When wurtzite ZnTe in P63mc (-0.75% biaxial strain in the (10-10) plane) is calculated with PBEsol, the ΔE vs. the undeformed cell is 0.935 meV atom⁻¹ and the avg. in-plane stress (+ = tension) is -0.720 GPa.
When ordered Mg0.25Hg0.75S in No. 121 is calculated with TASK, the CBM effective mass is 0.17 m_e.
We ran HSE06 on Ga2InPd3Rh3Zn3 in No. 35 (under an applied pressure of 8 GPa) and found that its atomic volume is 13.8 Å³ per atom.
When Pt2Cu3 in R-3m (+1.2% biaxial strain in the (0001) plane) is calculated with r²SCAN, the ε⊥ (normal to the (0001) plane) is -1.084 %.
We ran PBEsol on H6Na5Rb in No. 189 (remark: doubtful) and found that its mh* (harmonic average over directions) is 1.485 m_e.
When Pb2SSe2Sn in No. 164 is calculated with HSE06, the E_f is -0.51 eV atom⁻¹.
When AlCoTi in No. 107 (under uniaxial strain of -1.5% in the [001] direction) is calculated with MS1, the DOS within ~0.2 eV of EF is 0.953 states/eV per atom, the Fermi velocity averaged over the Fermi surface is 2.078 10⁵ m/s, the ΔE vs. the undeformed cell is 0.929 meV atom⁻¹ and the tension-positive uniaxial stress is -1.416 GPa.
We ran r²SCAN on HfLa2O5 in No. 63 and found that its E_f is -3.69 eV atom⁻¹.
We ran HSE06 on AuGaNi2 in No. 123 and found that its DOS within ~0.2 eV of EF is 0.175 states/eV per atom, its Fermi velocity averaged over the Fermi surface is 4.615 10⁵ m/s, its Voigt–Reuss–Hill shear modulus is 75.42 GPa, its VRH-averaged elastic modulus E is 198.2 GPa, its elastic stiffness coefficient c11 is 259.0 GPa and its elastic stiffness coefficient c12 is 118.2 GPa.
We ran PET-OMAD-S+D3(BJ) (machine-learned potential) on BeZn2CdS4 in P-42m and found that its bulk modulus K is 81 GPa.
We ran PET-MAD-S 1.6+D3(BJ) (machine-learned potential) on HNbS2 in No. 160 and found that its elastic stiffness coefficient c44 is 7.18 GPa and its ν_VRH is 0.275.
When O4WY in No. 65 is calculated with mBEEF, the DOS within ~0.2 eV of EF is 0.404 states/eV per atom.
When ordered In0.5Al0.25Ga0.25Te0.5Se0.5 in No. 1 is calculated with r2SCANh (remark: doubtful: it includes the strain energy of another functional's geometry), the ΔH_mix relative to In2AlGaSe4 (Cm) and In2AlGaTe4 (Cm) is 5.111 meV atom⁻¹.
When Al4CoRu2 in No. 166 (under uniaxial strain of +2% in the [11-20] direction) is calculated with PET-OMat-S (machine-learned potential), the wavenumber of the lowest-lying optical phonon at the Brillouin zone centre (negative if imaginary) is 83.97 cm^-1.
When As3Ga5N2 in No. 44 is calculated with r²SCAN (remark: without LO-TO splitting), the highest Γ-point phonon frequency is 565 cm^-1.
When AuSbSn in No. 156 (under an applied pressure of 1.5 GPa) is calculated with vdW-DF-cx, the atomic volume is 24.4 Å³ per atom.
When KMgN3O6 in R3 is calculated with r²SCAN (remark: doubtful), the mh* (harmonic average over directions) is 4.477 m_e.
When H4SeY2 in No. 166 is calculated with r²SCAN, the atomic volume is 12.6 Å³ per atom.
When Cd3MgSe6Zn2 in No. 156 (+2.4% (11-20) biaxial strain, out-of-plane dimension fixed) is calculated with HSE06, the calculated lowest direct band-gap energy E_dir is 1.606 eV, the ΔE vs. the undeformed cell is 11.10 meV atom⁻¹ and the avg. in-plane stress (+ = tension) is 2.652 GPa.
We ran r²SCAN on cotunnite-type BaH2 and found that its Debye temperature ΘD from the average sound velocity is 261.0 K.
When Bi2PdPt2 in No. 166 (+1% equibiaxial strain in (0001)) is calculated with r²SCAN, the DOS within ~0.2 eV of EF is 0.407 states/eV per atom, the ΔE vs. the undeformed cell is 2.195 meV atom⁻¹ and the avg. in-plane stress (+ = tension) is 1.599 GPa.
When Ge6MoSi5 in No. 156 is calculated with GFN1-xTB (tight binding), the elastic stiffness coefficient c33 is 140.9 GPa, the elastic stiffness coefficient c44 is 18.56 GPa, the ν_VRH is 0.346, the speed of sound (longitudinal, polycrystalline) is 5.258 km s⁻¹, the shear sound speed (polycrystalline) is 2.554 km s⁻¹ and the Debye temperature ΘD from the average sound velocity is 299.2 K.
We ran r2SCAN+SOC on MgPb3S2Se2 in No. 166 and found that its calculated lowest direct band-gap energy E_dir is 0.496 eV.
We ran r2SCAN+SOC on VFe3 in Pm-3m (+1% uniaxial strain along [111], other dimensions held) (remark: doubtful) and found that its calculated Eg is 0.00 eV.